Computed values

AuIn2GaO5 (P63/mmc); DFT-r2SCAN; density 8.21 g/cm³; energy above competing phases 11 meV/atom; cohesive energy 4.42 eV/atom
monoclinic Ga5K12Ge7H41 (Pm); DFT-HSE06; calculated least direct gap 3.97 eV
rhombohedral WIn2N2 (R-3m); DFT-r2SCAN; density 9.35 g/cm³; energy above competing phases 150 meV/atom; cohesive energy 4.62 eV/atom; states at Fermi level 0.49 per eV per atom
orthorhombic LaSe2F (Imma); r²SCAN+rVV10; volume 25.2 Å³ per atom